Simulation summary

A neutral Cs vacancy in CsPdTe (space group C2/m, monoclinic) (36-site supercell) was studied in r2SCAN+SOC, where its DOS within ~0.4 eV of EF equals 0.432 states/eV per atom.
Within r2SCAN+D3(BJ)-ATM, Ge₂PdSr₂ (space group C2/m, monoclinic) is found to have a DOS within ~0.4 eV of EF of 0.496 states/eV per atom.
Within r2SCAN+SOC, Rh₆TaTi₉ (space group Cmmm, orthorhombic) (near configuration) is found to have a DOS within ~0.4 eV of EF of 0.823 states/eV per atom.
A neutral Hf vacancy (next to 6 N) in CCrHfN (space group P3m1, trigonal) (48-site supercell) was studied in PBEsol, where its DOS within ~0.4 eV of EF equals 0.504 states/eV per atom, its spin polarization around the Fermi energy equals 44.69 %, its net spin magnetic moment per cell equals 17.2 Bohr magnetons and its maximum site-projected spin moment equals 2.043 Bohr magnetons.